Computed values

## IrGa2O6 (Pnnm), (001)-oriented surface, 12.5 Å film
r2SCAN meta-GGA results
surface energy: 1.66 J/m²

## SrAg2Zn2 (P4/nmm), (100)-oriented surface, 6.7 Å film
HSE06 hybrid DFT results
remark: doubtful: it includes the strain energy of another functional's geometry
surface energy: 0.69 J/m²

## Ta2Mo (C2/m), (100)-oriented surface, 16.0 Å film
HSEsol results
remark: doubtful: it includes the strain energy of another functional's geometry
surface energy: 3.49 J/m²

## Ca3Co4Ga2 (C2/m), (010) surface, 6.1 Å film
DFT (PBEsol) results
surface energy: 1.39 J/m²

## V9Ir (C2/m), (010)-oriented surface, 6.3 Å film
r2SCAN meta-GGA results
surface energy: 2.90 J/m²

## Rb2MgCdF6 (Fm-3m), (110)-oriented surface, 9.0 Å film
DFT (PBEsol) results
surface energy: 0.81 J/m²

## TaMo2CN2 (P-6m2), (11-20)-oriented surface, 5.8 Å film
DFT (PBEsol) results
surface energy: 3.20 J/m²

## Rh3Cu (R-3m), (10-10)-oriented surface, 7.7 Å film
vdW-DF-C09 results
remark: doubtful: it includes the strain energy of another functional's geometry
surface energy: 2.93 J/m²